Simulation summary

Formula; System; Method; Remark; Initial-state oxygen 1s core-electron binding energy minus its mean value in the film without defects [eV]; Initial-state O 1s core-level shift (CLS) from the same atom's binding energy in the pristine structure [eV]
low-density amorphous InGaZnO4 (5.53 g/cm³); "O atom (bonded to 2 In, 1 Ga and 1 Zn; to 1 In, 1 Ga and 1 Zn without the defect; 2.89 Å from the defect) at interstitial H (charge -1; as H on metal; nearest metals Zn at 1.6 Å, Zn at 1.7 Å, Zn at 2.5 Å, Zn at 2.9 Å and Zn at 3.1 Å)"; r²SCAN; "not checked against measurements; a learned potential made the glass; usually not the lowest form at this charge; includes a lasting rearrangement of the glass; without the cell's charged background, about 0.2 eV higher per unit of positive charge; with the core hole its sign may differ"; -0.29; -0.10